Computed values

Compound	System	Functional	Remark	Result
amorphous InGaZnO4 cooled from the melt at 3 K/ps	O atom (bonded to 1 In and 2 Ga; 2.71 Å from the defect) at interstitial H (charge -1; as a hydroxyl; nearest metals Ga at 2.2 Å, In at 2.5 Å, Zn at 2.6 Å, Ga at 2.7 Å and Ga at 2.8 Å)	LAK on r²SCAN geometries	such values missed their lab check; a learned potential made the glass; it may ionize in a larger cell; metals trap two of the electrons, and in HSE06 such forms are almost never as stable as charge +1; includes a lasting rearrangement of the glass	¹⁷O quadrupole coupling constant (C_Q) 5.80 MHz
aqueous oxidation of the Si-Sb bond of SiH2(OH)-SbH2 (a cluster model of antimony-doped silicon) by H2O2	1 M etchant, +3 explicit H2O, multi-step oxidation	DLPNO-CCSD(T)/CBS//B3LYP-D4 plus ωB97M-V/SMD solvation	this method missed its lab check	Gibbs free energy barrier at 25 °C (largest rise from the reactants or any preceding minimum) 88.0 kJ mol⁻¹; log10 of the per-bond transition state theory rate in s⁻¹ at 25 °C in 1 M etchant -2.6